clean Si(100)-p(2×2) with buckled dimers, surface Si atom (bonded to 3 Si, and to Hf of the adsorbate; 0.2 Å below the adsorbate-free surface's top heavy atom) beside intact adsorbed HfCp(NMe2)3, 0.85 nm⁻² coverage
functional: PBEsol ΔSCF on r2SCAN+rVV10 geometries
remark: its lab check passed, but had no case like this; partly dissociated, with a bond stretched by over 18%
Si 2p3/2 core-level binding energy (CLBE, from the surface's pre-adsorption vacuum level, aligned to one measured peak): 103.76 eV
Si 2p3/2 core-level shift with respect to the substrate line: -0.58 eV

bare NiSi(010), in the setting Pnma, whose b is the shortest axis, surface Si atom (bonded to 4 Ni and Si, and to O of the adsorbate; 0.1 Å above the adsorbate-free surface's top heavy atom) beside intact adsorbed CO2, coverage 0.89 per nm²
functional: r2SCAN ΔSCF on r2SCAN+rVV10 geometries
remark: its lab check passed, but had no case like this; the thin slab distorts; the surface is metastable, as it has a lower form
E_B(Si 2p3/2) (E_F = 0, calibrated to one experimental line): 99.91 eV
Si 2p3/2 core-level shift with respect to the substrate line: 0.34 eV
Si 2p3/2 BE shift from the substrate line (initial-state part only): 0.12 eV
ΔBE_final(Si 2p3/2) vs. substrate peak: 0.22 eV

amorphous SiO2 surface at a coverage of 4.1 OH per nm², surface Si atom (bonded to 3 O, and to F of the adsorbate; 1.2 Å below the adsorbate-free surface's top heavy atom) beside reacted BF3 (split into BF2 (on O) and F (on Si)), 0.69 nm⁻² coverage
functional: HSE06 ΔSCF on r2SCAN+rVV10 geometries
remark: its lab check passed, but had no case like this; one small patch, and a learned potential made the glass; the surface is metastable, as it has a lower form; other products may be lower
Si 2p3/2 core-level binding energy (CLBE, from the surface's pre-adsorption vacuum level, aligned to one measured peak): 109.71 eV
Si 2p3/2 core-level shift with respect to the substrate line: 0.79 eV

β-Si3N4(0001) with 6.0 Si-H and 6.0 NH per nm²
functional: HSE06 ΔSCF on r2SCAN+rVV10 geometries
remark: its lab check passed, but had no case like this
silicon 2p3/2 ionisation energy (interior line, approx. 3 Å below the surface, relative to vacuum, calibrated against a single measured line): 105.61 eV
nitrogen 1s ionisation energy (interior line, approx. 3 Å below the surface, relative to vacuum, calibrated against a single measured line): 401.49 eV

adsorbate-free W (110) facet, Si atom (in H7NSi3; bonded to 2 H and N, and to 2 W of the surface; Si-N 1.82 Å, Si-surface W 2.53 to 2.65 Å) of reacted trisilylamine (split into H8NSi3 (on W) and H (on W)), 0.88 nm⁻² coverage
functional: RPBE ΔSCF on r2SCAN+rVV10 geometries
remark: its lab check passed, but had no case like this; other products may be lower
E_B(Si 2p3/2) (E_F = 0, calibrated to one experimental line): 100.58 eV

Ru(0001), with a quarter layer of O in hcp hollows (2×2), Si atom (in C4H12N2Si; bonded to 2 N, and to O and Ru of the surface) of reacted SiH2(NMe2)2 (split into C4H12N2Si (on O and Ru) and 2 × H (on Ru)), coverage 0.99 per nm²
functional: r2SCAN ΔSCF on r2SCAN+rVV10 geometries
remark: its lab check passed, but had no case like this; other products may be lower
E_B(Si 2p3/2) (E_F = 0, calibrated to one experimental line): 100.44 eV

uncovered (111) face of CoSi2 with a terminal silicon–cobalt–silicon trilayer, Si atom (bonded to 3 H and N; one of 3 alike) of intact adsorbed trisilylamine, 0.91 nm⁻² coverage
functional: RPBE ΔSCF on r2SCAN+rVV10 geometries
remark: its lab check passed, but had no case like this; at best metastable, as a reacted form is lower
E_B(Si 2p3/2) (E_F = 0, calibrated to one experimental line): 101.14 eV
Si 2p3/2 core-level shift with respect to the substrate line: 1.64 eV

bare (001) surface of C54-TiSi2, surface Si atom (bonded to 2 Si and 4 Ti, and to Ru of the adsorbate; 0.1 Å above the adsorbate-free surface's top heavy atom) beside intact adsorbed RuCp2, 0.64 nm⁻² coverage
functional: PBEsol ΔSCF on r2SCAN+rVV10 geometries
remark: its lab check passed, but had no case like this; the thin slab distorts; the surface is metastable, as it has a lower form; partly dissociated, with a bond stretched by over 18%
E_B(Si 2p3/2) (E_F = 0, calibrated to one experimental line): 99.44 eV
Si 2p3/2 core-level shift with respect to the substrate line: 0.28 eV

adsorbate-free Cu (111) facet, Si atom (in Br3Si; bonded to 3 Br, and to 3 Cu of the surface) of reacted SiBr4 (split into Br3Si (on Cu) and Br (on Cu)), 1.14 nm⁻² coverage
functional: RPBE ΔSCF on r2SCAN+rVV10 geometries
remark: its lab check passed, but had no case like this; other products may be lower
E_B(Si 2p3/2) (E_F = 0, calibrated to one experimental line): 101.27 eV

Si0.5Ge0.5(100)-(2×1), with one H on each dimer atom, surface Si atom (bonded to Si and Ge, and to 2 O of the adsorbate; level with the adsorbate-free surface's top heavy atom) beside intact adsorbed O3, coverage 0.82 per nm²
functional: r2SCAN ΔSCF on r2SCAN+rVV10 geometries
remark: one random arrangement of the alloy; at best metastable, as a reacted form is lower; a bond of the surface opens
Si 2p3/2 core-level binding energy (CLBE, from the surface's pre-adsorption vacuum level, aligned to one measured peak): 105.69 eV
Si 2p3/2 core-level shift with respect to the substrate line: 1.74 eV
Si 2p3/2 BE shift from the substrate line (initial-state part only): 1.08 eV
ΔBE_final(Si 2p3/2) vs. substrate peak: 0.66 eV

bare AlN(10-10), Si atom (in SiH3; bonded to 3 H, and to N of the surface) of reacted SiH4 (split into SiH3 (on N) and H (on Al)), coverage 1.08 per nm²
functional: r2SCAN ΔSCF on r2SCAN+rVV10 geometries
remark: its lab check passed, but had no case like this; other products may be lower
Si 2p3/2 core-level binding energy (CLBE, from the surface's pre-adsorption vacuum level, aligned to one measured peak): 106.30 eV

pristine (-111) facet of m-ZrO2, Si atom (in C3H9Si; bonded to 3 C, and to O of the surface) of reacted SiMe3Cl (split into C3H9Si (on O) and Cl (on Zr)), 0.75 nm⁻² coverage
functional: PBEsol ΔSCF on r2SCAN+rVV10 geometries
remark: its lab check passed, but had no case like this; other products may be lower
Si 2p3/2 core-level binding energy (CLBE, from the surface's pre-adsorption vacuum level, aligned to one measured peak): 105.82 eV